PBEsol ΔSCF on r2SCAN+rVV10 geometries run on bare Pt(111), surface Pt atom (bonded to 9 Pt, and to Mo of the adsorbate; 0.1 Å above the adsorbate-free surface's top heavy atom) beside the adsorbed product of the step MoO2Cl2 → MoO2Cl* + Cl*, coverage 0.94 per nm² (remark: its lab check passed, but had no case like this; the program warned about the relaxation's electronic state; the product may have lower forms) finished: binding energy Eb of the platinum 4f7/2 level with respect to the Fermi energy after calibration to one experimental line = 71.46 eV, Pt 4f7/2 binding energy shift relative to the substrate peak = 0.40 eV